Simulation summary

Within r2SCAN with HSE06 band edges, a lanthanum self-interstitial (La_i) in alpha-lanthanum metaborate is found to have an ε(3+/2+) − E_v of 4.22 eV, an E_c − ε(3+/2+) of 3.17 eV, an ε(0/−) − E_v of 5.95 eV and an E_c − ε(0/−) of 1.44 eV.
Within PBE0, the complex formed by lutetium substituting for hafnium and silicon substituting for hafnium (Lu_Hf–Si_Hf) in monoclinic hafnium oxide in No. 14 (remark: the host may rearrange around Lu_Hf–Si_Hf(+1)) is found to have an ε(+/0) − E_v of 0.83 eV.
An arsenic-on-silicon antisite (As_Si) in monoclinic AsCdPSi in No. 9 was studied in HSE, where its ε(+/0) − E_v equals 1.26 eV, its E_c − ε(+/0) equals 0.56 eV, its ε(0/−) − E_v equals 1.56 eV and its E_c − ε(0/−) equals 0.26 eV.
Se on Cd's site in CdZnSe2 in Cm (site 2a at 0 0 0) was studied in r2SCAN+rVV10 with HSE06 band edges, where its ε(2+/+) − E_v equals 0.06 eV, its E_c − ε(2+/+) equals 1.79 eV, its ε(+/0) − E_v equals 0.47 eV, its E_c − ε(+/0) equals 1.38 eV, its ε(0/−) − E_v equals 1.61 eV and its E_c − ε(0/−) equals 0.23 eV.